Computed values

| Formula | Space group | System | Theory | Remark | Result |
|---|---|---|---|---|---|
| AsB8P6Sb | Amm2 | under uniaxial strain of -3.6% in the [001] direction, other dimensions fixed | GLLB-SC | - | m_e* 0.30 mₑ |
| ZrSn2Te6 | P-31c | - | rev-vdW-DF2 | - | ΔE_f -0.32 eV/atom |
| Fe4Ni3 | I4/mmm | - | EAM (force field) | doubtful: it relaxed to a cell whose proportions differ from the given one's by over 8% | Hill shear modulus 48.34 GPa; Hill Young's modulus E_H 130.0 GPa; C11 155.7 GPa; C12 130.0 GPa; C13 131.1 GPa; C33 160.6 GPa |
| PbO2 | I41/amd | - | MACE-MPA-0 (machine-learned potential) | - | energy difference ΔE vs. the rutile-type polymorph 56.31 meV per atom |
| Al2P2Sr | P63/mmc | - | LDA | without LO-TO splitting | maximum zone-center phonon frequency (no LO-TO splitting) 442 cm-1 |
| ClFeO4W | Pmmn | udud magnetic order | LDA | - | largest on-site spin moment 3.842 Bohr magnetons; energy relative to the FM-initialized state -38.55 meV per Fe atom |
| NaAgZnSnS4 | I-4 | +3% biaxial strain in the (100) plane, other dimensions held | PBEsol | - | elastic strain energy 13.20 meV per atom; mean in-plane stress σ_∥ (positive = tensile) 2.986 GPa |
| Co3FeZn4 | P4/mmm | - | PBEsol+DMFT | - | largest paramagnetic-state d-shell local moment at long times 2.048 Bohr magnetons; max. d-shell μ_inst 2.409 Bohr magnetons |
| AlPt7 | Fm-3m | uniaxially strained by +1% along [111] | PBEsol | doubtful: the average over energy may be far from the value at the Fermi level itself, and can even change the other way | N(E) within ~0.2 eV of E_F 1.071 states/eV per atom |
| RhRuZr6 | I4/mmm | - | PBEsol | - | bulk modulus 128 GPa |
| Ni2ScZn | P4/mmm | using the TiNi2Zn cell parameters | r2SCAN | - | bulk modulus 188 GPa |
| B2 cadmium oxide | - | - | LDA | - | N(E) within ~0.2 eV of E_F 0.249 states/eV per atom; average electron speed at the Fermi level 1.645 10⁵ m/s |
| C8H9NOSe | P-1 | at a pressure of 1.5 GPa | PET-MAD-S 1.6+D3(BJ) (machine-learned potential) | - | volume per atom 9.0 Å^3/atom |
| As2BaCo6 | P4/mmm | (001)-plane biaxial strain: +1.6% | r2SCAN | - | N(E) within ~0.2 eV of E_F 0.818 states/eV per atom; spin polarization P close to the Fermi level -52.36 %; largest on-site spin moment 2.058 Bohr magnetons |
| Sc6LuGaO | F-43m | - | SevenNet-0 (machine-learned potential) | - | lowest optical-branch frequency at the BZ center (negative for an imaginary mode) -313.8 cm-1 |
| C7Si4Ti3 | R3m | - | SevenNet-l3i5+D3(BJ) (machine-learned potential) | - | volume per atom 11.3 Å^3/atom |